Computed values

compound, symmetry, system, theory, result, measured
InGaZnO4, R3m, "(11-20) surface, 6.7 Å film", DFT (LDA), electron affinity χ 5.17 eV, -
fcc Cu, -, "(110) facet, film thickness 7.5 Å", EAM (force field), surface formation energy 1.41 J/m², Cu (Fm-3m): mean surface energy = 1.65 J/m² (solid-vapor)